Calculated properties

pristine RuAl (110) facet, surface Ru atom (bonded to 6 Al and 4 Ru, and to 2 C of the adsorbate; 0.2 Å above the adsorbate-free surface's top heavy atom; one of 2 alike) beside intact adsorbed CpH, adsorption density 1.00 nm⁻²
functional: PBEsol ΔSCF on r2SCAN+rVV10 geometries
remark: its lab check passed, but had no case like this
core-level Ru 3d5/2 binding-energy shift (relative to the substrate's own line): 0.27 eV

clean Rh(111), Ru atom (in O3Ru; bonded to 3 O, and to Rh of the surface) of reacted RuO4 (split into O3Ru (on Rh) and O (on Rh)), adsorption density 1.01 nm⁻²
functional: RPBE ΔSCF on r2SCAN+rVV10 geometries
remark: not checked against measurements; other products may be lower; less sure for a transition metal in a compound
core-level Ru 3d5/2 binding-energy shift (relative to Ru bonded to 4 O in gaseous RuO4, after adding the adsorbate-free surface's work function): -8.14 eV

α-cristobalite SiO₂(101) with 4.9 Q³ silanols/nm², Ru atom (in C5H5Ru; bonded to 5 C, and to 2 O of the surface) of the adsorbed product of the step O-H* + RuCp2 → O-Ru(C5H5)* + CpH, adsorption density 0.61 nm⁻²
functional: HSE06 ΔSCF on r2SCAN+rVV10 geometries
remark: not checked against measurements; the product may have lower forms; less sure for a transition metal in a compound
core-level Ru 3d5/2 binding-energy shift (relative to Ru bonded to 10 C in gaseous RuCp2): 0.74 eV

bare Ru(0001), Ru atom (bonded to 7 C, and to 2 Ru of the surface) of intact adsorbed tricarbonyl(1,3-cyclohexadiene)ruthenium, coverage 0.99 per nm²
functional: RPBE ΔSCF on r2SCAN+rVV10 geometries
remark: not checked against measurements; at best metastable, as a reacted form is lower; less sure for a transition metal in a compound
core-level Ru 3d5/2 binding-energy shift (relative to Ru bonded to 7 C in gaseous Ru(chd)(CO)3, after adding the adsorbate-free surface's work function): -1.78 eV

amorphous Si₃N₄ surface with 4.3 NH₂ and 4.3 NH groups per nm², Ru atom (in C9H10O2Ru; bonded to 8 C) of reacted RuCpEt(CO)2 (inserted into a surface Si-N bond), adsorption density 0.86 nm⁻²
functional: PBEsol ΔSCF on r2SCAN+rVV10 geometries
remark: not checked against measurements; one small patch, and a learned potential made the glass; the surface is metastable, as it has a lower form; other products may be lower; less sure for a transition metal in a compound
core-level Ru 3d5/2 binding-energy shift (relative to Ru bonded to 8 C in gaseous RuCpEt(CO)2): -2.73 eV

TiN(111), with a full layer of O in the places of the next N, and H on one O in three, Ru atom (bonded to 4 O) of intact adsorbed RuO4, coverage 1.08 per nm²
functional: r2SCAN ΔSCF on r2SCAN+rVV10 geometries
remark: not checked against measurements; an idealized termination; partly dissociated, with a bond stretched by over 18%; a bond of the surface opens; less sure for a transition metal in a compound
core-level Ru 3d5/2 binding-energy shift (relative to Ru bonded to 4 O in gaseous RuO4, after adding the adsorbate-free surface's work function): -10.35 eV
initial-state part of the Ru 3d5/2 shift (relative to Ru bonded to 4 O in gaseous RuO4, after adding the adsorbate-free surface's work function): -6.43 eV
final-state (screening) part of the Ru 3d5/2 shift (relative to Ru bonded to 4 O in gaseous RuO4, after adding the adsorbate-free surface's work function): -3.92 eV